PBEsol on HSE06 geometries run on ordered Hf0.5Zr0.5O2 in Pc, monoclinic, substitutional nitrogen on the oxygen site, polar orthorhombic phase, Hf and Zr in alternate (001) planes, charge +2, spin 1/2, on the O site with 2 Hf and 1 Zr at a mean 2.11 Å, about C1 symmetry finished: combined contribution of all hafnium atoms to the net spin magnetisation = 0.02 electrons, combined contribution of all nitrogen atoms to the net spin magnetisation = 0.68 electrons, combined contribution of all oxygen atoms to the net spin magnetisation = 0.29 electrons, combined contribution of all zirconium atoms to the net spin magnetisation = 0.01 electrons
HSE06 run on monoclinic hafnium dioxide in P2_1/c, monoclinic, substitutional tungsten on the hafnium site, charge -1, spin 3/2, about C1 symmetry finished: combined contribution of all hafnium atoms to the net spin magnetisation = 0.11 electrons, combined contribution of all oxygen atoms to the net spin magnetisation = 0.63 electrons, combined contribution of all tungsten atoms to the net spin magnetisation = 2.26 electrons
r2SCAN on HSE06 geometries run on hafnon (hafnium(IV) silicate), substitutional nitrogen on the oxygen site complexed with a vacant oxygen site, charge +2, spin 1/2, about Cs symmetry finished: combined contribution of all hafnium atoms to the net spin magnetisation = -0.02 electrons, combined contribution of all nitrogen atoms to the net spin magnetisation = 0.85 electrons, combined contribution of all oxygen atoms to the net spin magnetisation = 0.16 electrons, combined contribution of all silicon atoms to the net spin magnetisation = 0.01 electrons